Computed values

transition-state theory on HSE06-D3(BJ)//r2SCAN+rVV10 run on amorphous HfO2 film surface with an areal OH density of 6.7/nm², reaction O-H* + HfCp(NMe2)3 → O-Hf(C5H5)(NMe2)2* + HNMe2 (HfCp(NMe2)3 = (cyclopentadienyl)tris(dimethylamido)hafnium) at a full inhibitor layer of 1-octanethiol (bound by OctSH + OH* → C8H17S* + H2O; 4.2 per nm²), less one molecule per cell,, 10 Pa gas pressure, 1.19 nm² cell (remark: not checked against measurements; a surface atom is drawn up, over an unknown barrier; from a constrained structure, not a true saddle; one patch of a glass that a learned potential made; the top may be a constrained point on the way into the layer; with estimated vibrations) finished: log10[k(250 °C)/s⁻¹] for the adsorbed precursor state reacting = -13.5
rev-vdW-DF2//r2SCAN+rVV10 run on bare (100) face of TiN, inhibitor layer of 1-hexene (bound by BuCHCH2 → C6H11* + ½ H2), 1.78 nm² supercell (remark: r2SCAN+rVV10 missed its lab check on layers' densities and losses; this layer may not form) finished: reaction energy per molecule for raising the grafting density from 0 to 0.6 nm⁻² = -0.48 eV